Calculated properties

According to PBEsol, Sn substituting for As (site 3 of 4) in AlInGa4As6 (Cm) (1 in 18) has a lattice parameter a of 7.075 angstrom, a length of lattice vector b of 12.15 angstrom, a lattice constant c of 7.087 angstrom, a mean dopant-site bond length (CN = 4) of 2.605 angstrom and a per-atom volume change ΔV/V0 of 1.437 %. According to r2SCAN, the orthorhombic FeTeS(010) surface (Pmn2₁) (slab thickness = 14.6 Å) (remark: doubtful) has an E_surf of 1.4 J m⁻². At the PBE level, a Ta-for-Hf substitution in tetragonal HfZr₂N₃ (I4/mmm) (substitution level 1/5) shows a mean density of states in a window of roughly ±0.4 eV centred on EF of 0.331 states/eV per atom. At the PBE level, the cubic MnZn(110) surface (Pm3̄m) (slab thickness = 10.4 Å) (remark: doubtful: it includes the strain energy of another functional's geometry) shows an E_surf of 1.5 J m⁻². At the optB88-vdW level, the rutile-type silica(100) surface (slab thickness = 8.5 Å) shows an E_surf of 1.6 J m⁻². In experiments on SiO2 (phase not stated), the mean surface energy is 0.2577 J/m² (powder, filler surface in air, sum of dispersion and polar components, gravimetric wetting measurement). At the PBEsol+D3(BJ) level, a neutral Ag vacancy in Li2AgSn (Fm-3m) (32-atom cell, from the pure elements) (remark: doubtful: it includes the strain energy of another functional's geometry) shows a defect formation energy of 0.9 eV. At the HSE06 level, cubic Na₃CaLuSe₄ (P4̄3m) shows a calculated largest Eg near the Fermi energy of 3.377 eV and a calculated highest occupied to lowest unoccupied eigenvalue gap of 3.377 eV. According to PBEsol, the (11-20) surface of WP (P-6m2) (6.4 Å film) has a mean nearest-neighbour (NN) spacing of 2.406 angstrom, a z_max − z_min of the slab's atomic positions of 5.181 angstrom and a minimum distance between any two atoms of 2.364 angstrom. At the LDA level, a Si-for-P substitution (site 5 of 5) in monoclinic B₆P₅As (Cm) (Si doping level: 20%) shows a calculated largest Eg near the Fermi energy of 0.497 eV and a calculated highest occupied to lowest unoccupied eigenvalue gap of 0.000 eV. At the HSE06@PBE level, the tetragonal germanium disulfide(110) surface (I4̄2d) (slab thickness = 7.9 Å) shows an electron affinity of 4.3 eV. At the PBEsol level, the (110) surface of ZrNF (F-43m) (5.5 Å film) shows an ionization energy of 4.9 eV. At the EAM (force field) level, MoFeAl6 (C2/m) (remark: doubtful: it relaxed to a cell whose proportions differ from the given one's by over 8%) shows a volume of 16 Å³/atom. According to PBEsol, Sr3CrN3 (P63/m) has a heat of formation of -1.0 eV per atom. At the PBEsol level, a Ga-for-Si substitution (next to 2 Ge, 1 Ni and 5 Pt) in monoclinic Pt₃NiGeSi₃ (Pm) (substitution level 1/12) shows a substitution energy E_sub of -0.2 eV. At the PBEsol level, a neutral missing Al atom (site 4 of 4) in tetragonal Ti₂WAl₉ (P4/mmm) (pure-element reservoirs, 24-atom supercell) shows a defect formation energy of 1.5 eV. At the PBEsol level, rhombohedral CoPtSi₄ (R3̄m) shows a lattice parameter a of 3.870 angstrom, a lattice constant c of 19.58 angstrom, a ρ_calc of 7.187 g/cm^3, a mean nearest-neighbour (NN) spacing of 2.319 angstrom and a minimum distance between any two atoms of 2.259 angstrom. According to HSE06@PBE, a neutral Al-on-In antisite defect (site 1 of 2) in monoclinic ordered In₀.₄Al₀.₆P (Cm) (supercell size: 30 atoms) has a calculated largest Eg near the Fermi energy of 2.017 eV and a calculated highest occupied to lowest unoccupied eigenvalue gap of 2.017 eV. According to PBE+D3, a freestanding sheet of monoclinic ordered GaTe₀.₅Se₀.₅ (Cm) (number of layers: 1) (remark: doubtful) has an ionization energy of 5.1 eV. According to PBE, orthorhombic CrFeTe₂ (Imm2) has a heat of formation of 0.0 eV per atom. According to optB86b-vdW, trigonal Sn₄Pt₄S₄SbSe₁₁ (P3m1) has a mean density of states in a window of roughly ±0.4 eV centred on EF of 0.297 states/eV per atom. According to LDA, a Bi-for-Se substitution in hexagonal TaWS₂Se₂ (P6̄m2) (substitution level 1/8) (remark: doubtful: it includes the strain energy of another functional's geometry) has a substitution energy E_sub of 2.2 eV. According to r2SCAN+D3(BJ), an As-for-S substitution (next to 2 Mo and 1 W) in orthorhombic NbW₂MoS₈ (Pmm2) (substitution level 1/32) has a lattice parameter a of 3.220 angstrom, a length of lattice vector b of 12.20 angstrom, a lattice constant c of 5.582 angstrom, a mean dopant-site bond length (CN = 3) of 2.535 angstrom and a per-atom volume change ΔV/V0 of 0.163 %. At the PBE+D3(BJ) level, a neutral missing S atom in trigonal ordered HfS₀.₅SeTe₀.₅ (P3m1) (supercell size: 24 atoms) shows an average displacement of first-nearest-neighbor atoms away from the defect site of 0.032 angstrom and a displacement d_max of the most displaced host atom of 0.036 angstrom. At the r2SCAN level, the rock-salt potassium chloride(110) surface (slab thickness = 11.3 Å) shows an electron affinity of 0.9 eV. Experiment gives KCl (Fm-3m) an electron affinity of 0.4 eV.